With evGW@r²SCAN, we obtain for tetragonal Ba₄Hf₂ZrTiS₁₂ in No. 107 a calculated bandgap energy of 1.6 eV.

Calculations on tetragonal MoPt₂Cu in No. 123 with DFT-PBEsol yield a bulk modulus of 254 GPa.

With DFT (r2SCAN), we obtain for a neutral K vacancy defect (VK) in orthorhombic K₂Pd₃Se₄ in No. 70 (36 atoms per supercell) a mean radial shift ⟨Δr⟩ of the defect's first neighbours (negative if inward) of -0.025 Å and a largest atomic shift in the host crystal of 0.348 Å.

With DFT (r2SCAN), we obtain for orthorhombic Ba₂SrGe₆ in No. 71 a cell length a of 4.764 Å, a length of lattice vector b of 7.066 Å and a c-axis length of 16.36 Å.

Calculations on cubic NaLi₂Sb in No. 225 with MS0 yield a calculated E_g^dir of 2.342 eV.

Calculations on Ba4TeSeH4 in Cmmm with PET-MAD-S 1.6+D3(BJ) (machine-learned potential) yield a transverse wave speed c_T in a polycrystalline solid of 2.044 km s⁻¹ and a θ_D from elastic constants of 230.5 K.

Calculations on the (110) surface of Sn2MnTe4 in C2/m (11.7 Å film) with DFT-PBEsol yield a DOS within ~0.2 eV of E_F of 0.433 states/eV per atom, a spin polarization near the Fermi level of 14.20 % and a largest atomic spin magnetic moment of 3.768 μB.

When In (I4/mmm) is measured, the mean surface energy is 0.674 J/m² (high temperature, near melting point). Calculations on the (0 0 1) face of cubic indium in No. 213 (6.0 Å slab) with WC (remark: doubtful: it includes the strain energy of another functional's geometry) yield a surface energy of 0.4 J/m^2.

In experiments on bulk SrTa2O6 (orthorhombic, Pnma), the band gap is 4.4 eV. Calculations on the (0 1 0) face of monoclinic strontium metatantalate in No. 12 (5.8 Å slab) with r²SCAN+rVV10 yield a calculated E_g^dir of 4.479 eV.

With r²SCAN+rVV10, we obtain for the (110) surface of HfTiMoPd in P4mm (4.6 Å film) a work function φ of 4.3 eV.

Calculations on a Na dopant on a Bi site (NaBi) in tetradymite-type Bi₂Te₂Se (1/14 substitution) with r²SCAN+rVV10 yield a substitution energy of 0.2 eV.

With DFT-PBEsol, we obtain for a (110) film of MnFe3PtPd (about 8 Å thick (on the ordered crystal's own axes), with Ni for the outermost Mn) a work function φ of 5.0 eV.

Calculations on a Ga dopant on a Si site (GaSi) (site 2 of 4) in monoclinic Ge₂Si in No. 8 (4.17% Ga substitution) with DFT (r2SCAN) yield a cell length a of 20.46 Å, a length of lattice vector b of 3.936 Å, a c-axis length of 6.504 Å, an average of the 4 shortest interatomic distances from the doping site of 2.412 Å and a ΔV/V (per-atom volumes) of 0.166 %.

Calculations on Mo6Cr7 in R-3m with DFT-PBEsol yield an E_f of 0.1 eV/atom.

With DFT-PBEsol, we obtain for trigonal Sn₂Ge₃C in No. 156 an E_f of 0.4 eV/atom.

Calculations on the neutral Sb self-interstitial (Sbᵢ) in tetragonal Au₅SiSb in No. 123 (28 atoms per supercell) with LAK yield a DOS within ~0.4 eV of E_F of 0.305 states/eV per atom.

Calculations on tetragonal LaCrCl₅F in No. 107 with RS-DDH yield a largest atomic spin magnetic moment of 2.621 μB.

Calculations on CoPd2Se4 in C2/m with rev-vdW-DF2 yield a calculated bandgap energy of 0.0 eV.

Calculations on a neutral B-on-Rh antisite defect (BRh) (14-fold site) in tetragonal Mg₂Rh₅CoB₂ in No. 127 (relative to the pure elements, supercell of 40 atoms) with DFT (r2SCAN) yield a defect formation enthalpy ΔH_f of 2.5 eV.

Calculations on the (1 0 0) face of orthorhombic In₃P₂As in No. 31 (10.5 Å slab) with DFT (LDA) yield a calculated bandgap energy of 0.9 eV.

With PET-OMat-S (machine-learned potential), we obtain for tetragonal FeCoZn in No. 107 (remark: without LO-TO splitting) a top zone-centre optical mode of 263 cm⁻¹.

With hybrid DFT (HSE06), we obtain for monoclinic Y₆P₅Bi in No. 12 a DOS within ~0.4 eV of E_F of 0.080 states/eV per atom.

Calculations on the (1 1 0) face of tetragonal TaNbCrFe in No. 99 (6.5 Å slab) with HISS yield a calculated bandgap energy of 0.0 eV.

Calculations on a C dopant on a S site (CS) in rhombohedral Y₈BTe₄S₃ in No. 166 (1/6 substitution) with hybrid DFT (HSE06) yield a substitution energy of 3.3 eV.

With SCAN+rVV10, we obtain for a P dopant on a N site (PN) in tetragonal CaRuBN in No. 129 (1/8 substitution) (remark: doubtful: it includes the strain energy of another functional's geometry) a substitution energy of -0.2 eV.

With DFT-PBEsol, we obtain for orthorhombic Y₂Cu₄GaAl₃ in No. 21 a DOS within ~0.4 eV of E_F of 0.487 states/eV per atom.

Calculations on a neutral Hg vacancy defect (VHg) (site 1 of 7) in monoclinic Hg₇Se₃Te₄ in No. 8 (42 atoms per supercell) with DFT-PBEsol yield a calculated E_gap (HOMO-LUMO) of 0.000 eV.

Calculations on a neutral Cl vacancy defect (VCl) (site 1 of 2) in rhombohedral KNa₂YCl₆ in No. 146 (30 atoms per supercell) with DFT-PBEsol yield a calculated widest band gap in the vicinity of the Fermi level of 3.907 eV and a calculated E_gap (HOMO-LUMO) of 0.449 eV.

With optB86b-vdW, we obtain for the (100) surface of IrPt2B2 in C2/m (12.1 Å film) a DOS within ~0.2 eV of E_F of 0.442 states/eV per atom.

Calculations on the (0 0 1) face of monoclinic Sc₃SiSe in No. 11 (15.1 Å slab) with hybrid DFT (HSE06) yield a DOS within ~0.2 eV of E_F of 0.347 states/eV per atom.

With hybrid DFT (HSE06), we obtain for a neutral P-on-Al antisite defect (PAl) (site 5 of 5) in orthorhombic GaAl₅P₃As₃ in No. 25 (24 atoms per supercell) a calculated widest band gap in the vicinity of the Fermi level of 0.809 eV and a calculated E_gap (HOMO-LUMO) of 0.000 eV.

Calculations on orthorhombic samarium oxyfluoride in No. 62 with HISS yield a magnetic moment per atom of 1.7 μB/atom.